Calculated properties

Q: What does r²SCAN give for the (111) face of tetragonal TaPt₅Be [P4/mmm]?
A: The vacuum work function is 5.10 eV.

Q: What does r²SCAN+rVV10 give for trigonal Al₁₄As₃P₁₁ [P3]?
A: The average volume per atom is 20.9 Å³ per atom.

Task: estimate the G0W0 with spin-orbit coupling result for rhombohedral Ca₂MgCdAs₂Te [R3m].
Answer: theoretical E_gap 1.87 eV

Task: estimate the r²SCAN+rVV10 result for the (001) face of monoclinic PbThO₄ [P2₁].
Answer: semilocal ionisation potential IP = E_vac − EV 6.50 eV and CBM depth below vacuum (semi-local functional) 4.84 eV

Task: estimate the r²SCAN result for the (100) face of monoclinic Be₁₁Al₂Si₁₁P₂₄ [C2].
Answer: specific surface energy 1.35 J m⁻²

Task: estimate the r²SCAN result for hexagonal BeWN₂ [P6₃mc].
Answer: density 10.35 g/cc and cohesion energy 6.25 eV per atom

Task: estimate the HSE06 result for orthorhombic BaAu₂O₄ [Cmmm].
Answer: ΔEf -0.95 eV per atom

Q: What does r²SCAN give for the (310) face of monoclinic TiRe₂FeAl₂ [C2/m]?
A: The specific surface energy is 2.16 J m⁻².

Task: estimate the r²SCAN result for the (213̄1) face of rhombohedral Ta₂MnCo₃ [R3̄m].
Answer: vacuum work function 4.11 eV

Task: estimate the r²SCAN result for trigonal GaSiCN [P3m1].
Answer: average volume per atom 10.8 Å³ per atom

Task: estimate the r²SCAN+rVV10 result for the (110) face of tetragonal MgInAlTe₄ [I4̄] (remark: may be polar).
Answer: specific surface energy 0.59 J m⁻²

Q: What does r²SCAN give for monoclinic Ag₁₆Cd₇Mn₂Sn₇Te₂₄S₆I₂ [Cm]?
A: The average volume per atom is 32.0 Å³ per atom.

Task: estimate the r²SCAN result for rhombohedral YHf₂N₂ [R3̄m].
Answer: bulk resistivity at room temperature 38.5 uOhm cm

Q: What does r²SCAN give for the (011) surface of Ca2Cu2Ga [Immm]?
A: The specific surface energy is 0.80 J m⁻².

Q: What does r²SCAN give for monoclinic Hf₁₂O₂₃ [Cm]?
A: The shear modulus is 45 GPa and the E is 125 GPa.

Q: What does r²SCAN give for interstitial H in ThGa3 [P63/mmc]?
A: The E_bind (single H interstitial) is -0.44 eV, the volume change on inserting one H atom is 1.5 Å3 and the change in total cell magnetisation on addition of one hydrogen atom is 0.00 Bohr magnetons.

Task: estimate the r²SCAN result for rhombohedral Cd₉In₁₄GeS₃₂ [R3m].
Answer: shear modulus 24 GPa and E 64 GPa

Q: What does r²SCAN+rVV10 give for triclinic TiPd₇I [P1̄]?
A: The ΔEf is -0.32 eV per atom.

Task: estimate the HSE06 result for ThMo6Se3S5 [R3].
Answer: theoretical E_gap 1.35 eV

Task: estimate the r²SCAN, with faces that a learned potential relaxed and DFT didn't result for hexagonal distrontium iridium tetroxide [P6̄2m].
Answer: 5 nm particle formation energy from slabs optimized with a machine learning potential rather than DFT -1.993 eV per atom

Task: estimate the r²SCAN+rVV10 result for SrSiF [R-3m].
Answer: density 3.76 g/cc, E_compound − E_competing phases 43 meV atom⁻¹ and cohesion energy 4.87 eV per atom

Task: estimate the r²SCAN+U result for monoclinic WAs₂O₇ [P2₁].
Answer: bulk modulus K 21 GPa

Q: What does r²SCAN give for hexagonal Ni₅ZnGe₃ [P6₃/mcm]?
A: The ΔEf is -0.18 eV per atom.

Q: What does r²SCAN+U give for MgNiSiO4 [P4122]?
A: The density is 4.45 g/cc and the E_compound − E_competing phases is 31 meV atom⁻¹.

Task: estimate the r²SCAN result for orthorhombic V₄C₃ [Cmmm].
Answer: magnetic moment per atom 0.00 μB per atom

Q: What does HSE06, as a correction to r²SCAN+rVV10 give for the (001) surface of Tb6IrI10 [P-1] (remark: 4f levels left out)?
A: The ionization energy I from DFT-HSE06 is 4.30 eV and the electron affinity χ calculated with HSE06 is 3.84 eV.

Q: What does r²SCAN+rVV10 give for tetragonal ordered Sn₀.₁₂₅Ge₀.₅Si₀.₃₇₅ [I4̄2m]?
A: The ΔEf is 0.04 eV per atom.

Task: estimate the r²SCAN result for the (331) face of cubic Sr₂Ru₂O₇ [Fd3̄m].
Answer: specific surface energy 1.04 J m⁻²

Task: estimate the r²SCAN+rVV10 result for rhombohedral SrLaAsTe [R3m].
Answer: density 5.39 g/cc, E_compound − E_competing phases 73 meV atom⁻¹ and cohesion energy 4.80 eV per atom

Task: estimate the r²SCAN result for Hf4Ta2Mo4Pb3 [P4/mmm].
Answer: density 12.90 g/cc, E_compound − E_competing phases 91 meV atom⁻¹, cohesion energy 5.63 eV per atom and Fermi-level density of states 0.72 per eV per atom

Task: estimate the r²SCAN+rVV10 result for CsCdThPSe2 [Cmcm].
Answer: theoretical Eg^dir 1.82 eV

Q: What does r²SCAN give for triclinic K₃Na₃LiAl₃Ge₂O₁₂ [P1]?
A: The ΔEf is -2.35 eV per atom.